Calculated properties

Task: estimate the r2SCAN ΔSCF on r2SCAN+rVV10 geometries result for an O atom (in Cl2OV; bonded to V; accepting an H bond from O) of the adsorbed product of the step O-H* + VOCl3 → O-VOCl2* + HCl on silanol-terminated SiO2 (α-cristobalite, (101) face) with 4.9 single ≡Si–OH sites per nm² (coverage 0.61 per nm²) (remark: not checked against measurements; the product may have lower forms).
Answer: O 1s XPS chemical shift referenced to the O atom bonded to V in the free VOCl3 molecule -0.78 eV, ΔBE_initial(O 1s) vs. O bonded to V in VOCl3(g) -0.06 eV and O 1s core-level shift minus its initial-state part, relative to O bonded to V in gas-phase VOCl3 -0.72 eV

Task: estimate the r²SCAN result for the Σ19 (532)[-111] STGB of CsCl-type NiAl (remark: not checked against measurements; may depend on the cell's size).
Answer: work of separation per unit area 3.17 J/m2